transition-state theory on r²SCAN+rVV10 run on bare TiN(100), reaction RuO4 → RuO3* + O* at a full inhibitor layer of (dimethylamino)dimethyl(octyl)silane (bound by SiMe2(nOct)(NMe2) → SiC12H28N* + ½ H2; 1.1 per nm²), less one molecule per cell,, 1.78 nm² cell, gas at 10 Pa (remark: not checked against measurements; from a constrained structure, not a true saddle; its electronic state is in doubt; no saddle was found; with estimated vibrations) finished: log10 of the reactive sticking coefficient at 250 °C = 0.0
transition-state theory on optB88-vdW//r²SCAN+rVV10 run on amorphous SiO2 surface bearing 4.1 OH groups per nm², reaction O-H* + Ru(EtCp)2 → O-Ru(EtCp)* + EtCpH (Ru(EtCp)2 = bis(ethylcyclopentadienyl)ruthenium) at a full inhibitor layer of butanoic acid (bound by nPrCOOH + OH* → C4H7O2* + H2O; 3.4 per nm²), less one molecule per cell,, in-plane cell area 1.45 nm², pressure of the gas 10 Pa (remark: not checked against measurements; an unconfirmed saddle; one patch of a glass that a learned potential made; the slab has a lower form; with estimated vibrations) finished: log10 of the reactive sticking coefficient at 250 °C = -15.0